DFT results

Task: estimate the PET-OMat-S (machine-learned potential) result for the (101) surface of LiCuS [P42/mmc] (6.4 Å film).
Answer: surface formation energy 0.25 J/m^2

Q: What does DFT-PBEsol give for a tetragonal CsFe₂SiAs(100) slab [I4mm] (7.3 Å film)?
A: The surface formation energy is 0.85 J/m^2.

Q: What does PET-MAD-S 1.6 (machine-learned potential) give for an orthorhombic PdSeS(010) slab [Pca2₁] (17.1 Å film)?
A: The surface formation energy is 0.66 J/m^2.

Task: estimate the DFT-r2SCAN result for the (0001) surface of ReRu3 [P63/mmc] (8.7 Å film) (remark: doubtful: it includes the strain energy of another functional's geometry).
Answer: surface formation energy 2.91 J/m^2

Q: What does PET-OMat-S+D3(BJ) (machine-learned potential) give for a rhombohedral Cd₂Zn₃S₄Se(11-20) slab [R3m] (4.0 Å film)?
A: The surface formation energy is 0.47 J/m^2.

Q: What does optB86b-vdW give for the (11-20) surface of TiTaCN [R3m] (9.2 Å film) (remark: doubtful: it includes the strain energy of another functional's geometry)?
A: The surface formation energy is 3.32 J/m^2.

Task: estimate the DFT-PBEsol result for the (11-20) surface of CdHgSTe [P3m1] (6.6 Å film).
Answer: surface formation energy 0.18 J/m^2

Task: estimate the SevenNet-0 (machine-learned potential) result for a monoclinic CdZnSe₂(010) slab [Cm] (6.2 Å film).
Answer: surface formation energy 0.26 J/m^2

In experiments on ZrO2 (tetragonal, P42/nmc), the mean surface energy is 0.9 J/m² (powder, nanostructure, surface enthalpy, nanocrystalline, area from XRD crystallite size, oxide melt solution calorimetry).
Q: What does DFT (LDA) give for a tetragonal zirconium dioxide(100) slab (7.1 Å film)?
A: The surface formation energy is 1.36 J/m^2.

Q: What does DFT-r2SCAN give for the (110) surface of LaSO [Cmce] (13.4 Å film)?
A: The surface formation energy is 0.97 J/m^2.

Task: estimate the PET-OMAD-S (machine-learned potential) result for the (10-10) surface of TiS [P63/mmc] (8.5 Å film).
Answer: surface formation energy 1.08 J/m^2

Q: What does DFT (LDA) give for a monoclinic PdNi₃GeSi(010) slab [P2₁/m] (3.8 Å film)?
A: The surface formation energy is 2.31 J/m^2.